With r2SCAN, we obtain for C2 Na1 Zr6 (P-3m1) a ΔEf of -0.4 eV/atom. Calculations on PrIrSi (P4/nmm) with r2SCAN yield a ΔEf of -1.0 eV/atom. With r2SCAN, we obtain for Ni5 Pd4 (Immm) a ΔEf of 0.0 eV/atom. With r2SCAN+U, we obtain for Cu1 O2 Pb1 (Imma) a ΔEf of -1.0 eV/atom. Calculations on Al6 Br1 Li1 Sb6 (Pmn21) with r2SCAN+rVV10 yield a ΔEf of -0.4 eV/atom. With r2SCAN, we obtain for C2 Nb1 Ta1 (P-6m2) a ΔEf of -0.6 eV/atom. Calculations on TiBr2 (R3m) with rev-vdW-DF2 yield a ΔEf of -1.2 eV/atom. When TiBr2 (P-3m1) is measured, the formation enthalpy is -402 kJ/mol (298.15 K). With r2SCAN, we obtain for Hf2 S12 Sn1 V5 (P-1) a ΔEf of -1.3 eV/atom.